DFT results

harmonic transition-state theory on rev-vdW-DF2 gives the reaction SiHCl3* → SiHCl2* + Cl* on Si-terminated IrSi(011) (axes b < a < c) precovered with 7.6 Cl per nm² (1.57 nm² cell) (remark: this method missed its lab check on clean surfaces' barriers; the layer rearranges into a higher form than its reference, and a lower one may exist; may be too fast, as any rise to the separated fragments isn't counted) a log₁₀ of the forward rate constant kf (s⁻¹) at 200 °C of -6.1, a log₁₀ of the forward rate constant kf (s⁻¹) at 300 °C of -3.0, a log₁₀ of the forward rate constant kf (s⁻¹) at 400 °C of -0.9 and a log10 of the probability of reaction per impinging gas molecule at 300 °C, provided the layer does not block it of -16.6.